Computed values

bixbyite scandium oxide, Al dopant on a Sc site complexed with an O vacancy / DFT (r2SCAN) / (2+/+) CTL above the VBM: 3.01 eV / (+/0) CTL above the VBM: 3.65 eV / (0/-) CTL above the VBM: 4.57 eV
rutile germanium dioxide (space group P4<sub>2</sub>/mnm, tetragonal), As dopant on a Ge site, in the growth environment that most promotes this defect / r2SCAN with HSE06 band edges (remark: further charges may be stable) / ΔE<sub>f</sub>(q = +1) with the Fermi energy at the VBM: -2.01 eV / ΔE<sub>f</sub>(q = -1) with the Fermi energy at the VBM: 5.41 eV
BiO<sub>4</sub>Y (space group P2/c, monoclinic), (001)-oriented surface, O termination above O and YBi, from the bulk band edges / DFT (r2SCAN) / conduction band minimum below the vacuum level: 5.92 eV
orthorhombic BaPr2NiO5 (space group Immm), (011) facet, terminated by half a layer of Ba, with O beneath, from the bulk band edges / hybrid DFT (HSE06) (remark: 4f levels left out) / conduction band minimum below the vacuum level: 0.18 eV
NBBF (space group C2, monoclinic), Na vacancy diffusion, ion charge: 1, path: the easiest that leads in all three directions / r2SCAN on a learned potential's paths / activation energy for migration in all three dimensions: 4.50 eV
3C-aluminum nitride, Mg dopant on an Al site / r2SCAN with HSE06 band edges (remark: further charges may be stable) / unpaired electron number in the q = 0 state: 1 / unpaired electron number in the q = -1 state: 0.00
antifluorite magnesium silicide, Si vacancy / hybrid DFT (HSE06) (remark: further charges may be stable) / (2+/+) CTL above the VBM: 0.52 eV / (2+/+) CTL below the CBM: 0.04 eV / (+/0) CTL above the VBM: 0.56 eV / (+/0) CTL below the CBM: 0.00 eV
AgBa<sub>4</sub>Pt (space group C2/c, monoclinic) / r2SCAN+rVV10 / bulk interlayer spacing: 9.13 Å / closest interlayer contact distance: 4.55 Å
platinum manganese (space group P4/mmm, tetragonal), dilute solid solution of iron / DFT (r2SCAN) (remark: it replaces Mn) / ΔH<sub>soln</sub> (at solute saturation): 0.38 eV / relaxation volume ΔV<sub>rel</sub>: -0.5 Å³ per solute atom / solute magnetic moment: 3.4 μB
Ba<sub>2</sub>Ge<sub>2</sub>Te<sub>5</sub> (space group Pna2<sub>1</sub>, orthorhombic), Sb dopant on a Te site, Wyckoff position 4a (0.06, 0.68, 0.95) / r2SCAN+rVV10 with HSE06 band edges / unpaired electron number in the q = 0 state: 1 / unpaired electron number in the q = -1 state: 0.00
tetragonal zircon bismuth vanadate, Bi-on-vanadium antisite defect / r2SCAN with HSE06 band edges (remark: further charges may be stable) / (3+/+) CTL above the VBM: 0.50 eV / (3+/+) CTL below the CBM: 3.24 eV / (+/0) CTL above the VBM: 0.61 eV / (+/0) CTL below the CBM: 3.13 eV / (0/2-) CTL above the VBM: 1.84 eV / (0/2-) CTL below the CBM: 1.90 eV
CuTe<sub>2</sub>Zr<sub>6</sub> (space group P-62m, hexagonal), (10-10)-oriented surface, Zr termination above Te / DFT (r2SCAN) / outward relaxation of surface Zr atoms relative to the slab center: -0.35 Å
BiSnBS4 (space group P21), Zr on Bi's site / hybrid DFT (HSE06) / (+/0) CTL above the VBM: 1.45 eV / (+/0) CTL below the CBM: 0.61 eV / (0/-) CTL above the VBM: 1.66 eV / (0/-) CTL below the CBM: 0.39 eV / (-/2-) CTL above the VBM: 1.93 eV / (-/2-) CTL below the CBM: 0.12 eV
CoScSi (space group Pnma, orthorhombic), (100)-oriented surface, Sc termination above Co / DFT (r2SCAN) / outward relaxation of surface Sc atoms relative to the slab center: -0.20 Å
As<sub>4</sub>Se<sub>8</sub>Si (space group F-43m, cubic), Sn dopant on an As site / r2SCAN+rVV10 with HSE06 band edges / (+/0) CTL above the VBM: 0.57 eV / (+/0) CTL below the CBM: 0.46 eV / (0/-) CTL above the VBM: 0.71 eV / (0/-) CTL below the CBM: 0.32 eV
barium magnesium tantalate (space group P-3m1, trigonal), (0001)-oriented surface, a half layer of Mg termination above Ba / DFT (r2SCAN) / energy separation of unfilled surface states below the conduction-band bottom: 0.75 eV / isotropic surface stress f (tensile positive): -1.4 N/m